Q: What does r2SCAN+rVV10 give for the etch step (*O)2(*SiCl)SiCl + HCl(g) → (*O)(*SiCl)SiCl2 + *OH (HCl breaking the Si-O back bond; O inserted in two of its back bonds) on dimerized Si(100)-(2×1) with one terminal Si-Cl bond per dimer atom (1.18 nm² supercell)?
A: The bond length d_Si–Cl in the product for the bond formed in the reaction is 2.06 Å and the bond length d_O–H in the product for the bond formed in the reaction is 0.97 Å.

Task: estimate the transition-state theory on rev-vdW-DF2//r2SCAN+rVV10 result for the reaction [C5H7N2]* + Ru(tmm)(CO)3 → [C5H7N2]Ru(tmm)(CO)2* + CO (Ru(tmm)(CO)3 = tricarbonyl(trimethylenemethane)ruthenium) at a full inhibitor layer of 1,3-dimethylimidazol-2-ylidene (bound by IMe → C5H7N2* + ½ H2; 3.4 per nm²), less one molecule per cell, on bare Cu(111) surface (1.48 nm² supercell, gas pressure 10 Pa) (remark: not checked against measurements; from a constrained structure, not a true saddle; the final products' energy is unknown; with estimated vibrations).
Answer: log10 of the net rate per site in s⁻¹ at 150 °C, for this reaction in the absence of competing ones -35.0, log10 of the net rate per site in s⁻¹ at 250 °C, for this reaction in the absence of competing ones -28.5 and log10 of the net rate per site in s⁻¹ at 350 °C, for this reaction in the absence of competing ones -24.0

Task: estimate the PBEsol result for Ge on Cu's site in θ-CuAl2 [I4/mcm] (remark: not checked against measurements).
Answer: V_rel 8.1 Å³, dE_f/dε for biaxial strain in the (001) plane, tension positive -29 meV/% and strain coefficient of the formation energy for uniaxial stress along [100], tension positive -10 meV/%

Task: estimate the ωB97M-V//r2SCAN+rVV10 result for the reaction C4H10N* + H* → BuNH2 at a full inhibitor layer of butylamine (bound by BuNH2 + OH* → C4H10N* + H2O; 4.2 per nm²) on a-HfO2 with an OH site density of 6.7 sites/nm² (1.19 nm² surface unit cell) (remark: r2SCAN+rVV10 missed its lab check on layers' densities and losses; one patch of a glass that a learned potential made).
Answer: E_a 0.82 eV, ΔE_r (products adsorbed on the surface) 0.17 eV, reaction energy with products at infinite separation 1.19 eV and reaction energy for desorption of the gaseous product 1.02 eV

Task: estimate the optB88-vdW//r2SCAN+rVV10 result for the reaction N-H* + HfCl4 → N-HfCl3* + HCl on β-Si3N4(0001) with Si-H and NH surface densities of 6.0 and 6.0 nm⁻² (1.50 nm² surface unit cell) (remark: r2SCAN+rVV10 missed its lab check on barriers; a lower path may exist).
Answer: activation energy from the adsorbed state 2.19 eV and transition-state energy relative to the separated reactants 1.45 eV

Q: What does HSE06 on r2SCAN geometries give for an In atom (bonded to 5 O; 3.67 Å from the defect) at an O vacancy (charge +2; the missing O was bonded to 1 In and 2 Ga; nearest metals In at 2.2 Å, Ga at 2.2 Å, Ga at 2.3 Å, In at 3.4 Å and Zn at 3.4 Å) in amorphous indium gallium zinc oxide with an atomic ratio of In:Ga:Zn = 2:3:1 (remark: such values missed their lab check, which had only other elements; a learned potential made the glass)?
A: The C_Q (e²qQ/h) of ¹¹⁵In is 173 MHz.

Q: What does DD-r2SCAN give for a Cr substitutional on Ti in anatase (TiO2) (most stable geometry for each charge state) (remark: the supercell may bias an open shell's anisotropy; not checked against measurements)?
A: The minimum eigenvalue of the elastic dipole tensor P(q = -1), electron chemical potential at the VBM (positive for a defect that expands the host) is -2.5 eV, the intermediate principal value of the elastic dipole tensor (positive = expansive) for charge state -1, Fermi level at the VBM is 2.6 eV and the highest principal component of the elastic dipole tensor, P_max (charge state -1, Fermi level at the valence band maximum, positive for expansion of the host) is 2.6 eV.

Q: What does transition-state theory on r2SCAN+rVV10 give for the reaction [C2H5O]* + Hf(MeCp)2Me(OMe) → Me* + [C2H5O]Hf(MeCp)2(OMe) (Hf(MeCp)2Me(OMe) = methoxo(methyl)bis(methylcyclopentadienyl)hafnium) at a full inhibitor layer of ethanol (bound by EtOH → C2H5O* + ½ H2; 5.7 per nm²) on bare Ru(0001) surface (1.57 nm² supercell, gas pressure 10 Pa) (remark: not checked against measurements; an unconfirmed saddle; the separated products may be too high; with estimated vibrations)?
A: The log10 of the net rate per site in s⁻¹ at 150 °C, for this reaction in the absence of competing ones is -18.6, the log10 of the net rate per site in s⁻¹ at 250 °C, for this reaction in the absence of competing ones is -15.9 and the log10 of the net rate per site in s⁻¹ at 350 °C, for this reaction in the absence of competing ones is -14.0.